First-principles data

* rutile HfO2 [P42/mnm], +2% biaxial strain in the (001) plane: r2SCAN a-axis lattice constant 4.913 angstrom, c-axis lattice parameter 3.169 angstrom, density ρ 9.140 g/cm³, avg. NN distance rNN 2.085 angstrom, shortest O nearest-neighbour distance 2.085 angstrom, largest O–ligand distance in the first coordination shell 2.118 angstrom; vs measured: unstrained HfO2 (phase not stated): density = 10.01 g/cm³
* Cu2In2SO3 [Cm]: r2SCAN a-axis lattice constant 11.69 angstrom, b lattice parameter 3.445 angstrom, c-axis lattice parameter 5.836 angstrom, density ρ 6.175 g/cm³, avg. NN distance rNN 1.982 angstrom, conventional-cell β 90.80 °
* MgRbH₂Cl [P4/mmm]: r2SCAN a-axis lattice constant 4.313 angstrom, c-axis lattice parameter 5.020 angstrom, density ρ 2.618 g/cm³, avg. NN distance rNN 2.406 angstrom, mean nearest-neighbour (NN) distance of chlorine for a coordination number of 2 2.510 angstrom
* In4Se5S [Cm], +2.4% uniaxial strain along [010]: r2SCAN+D3(BJ) a-axis lattice constant 18.80 angstrom, b lattice parameter 4.003 angstrom, c-axis lattice parameter 6.873 angstrom, density ρ 5.720 g/cm³, avg. NN distance rNN 2.603 angstrom, shortest Se nearest-neighbour distance 2.616 angstrom
* sodium zinc arsenate [I4̄]: r2SCAN a-axis lattice constant 5.083 angstrom, c-axis lattice parameter 7.704 angstrom, density ρ 3.791 g/cm³, avg. NN distance rNN 1.826 angstrom
* Ga₂In₅P₅As₂ [R3m]: HSE06 a-axis lattice constant 4.127 angstrom, c-axis lattice parameter 70.95 angstrom, density ρ 4.846 g/cm³, avg. NN distance rNN 2.487 angstrom, shortest P nearest-neighbour distance 2.366 angstrom, largest P–ligand distance in the first coordination shell 2.561 angstrom
* Na₃HF₂ [P3̄m1]: HSE06 a-axis lattice constant 3.312 angstrom, c-axis lattice parameter 8.121 angstrom, density ρ 2.324 g/cm³, avg. NN distance rNN 2.337 angstrom
* β-magnesium silicide, -1% isotropic strain within the (111) plane: r2SCAN a-axis lattice constant 6.294 angstrom, density ρ 2.043 g/cm³, avg. NN distance rNN 2.718 angstrom, shortest Si nearest-neighbour distance 2.718 angstrom, largest Si–ligand distance in the first coordination shell 2.747 angstrom, out-of-plane strain normal to (111) 0.401 %; vs measured: unstrained Mg2Si (cubic, Fm-3m): density = 1.94 g/cm³ (298 K); unstrained Mg2Si (β, cubic, Fm-3m): a = 6.351 Å (precipitate phase in Al-Mg-Si alloys)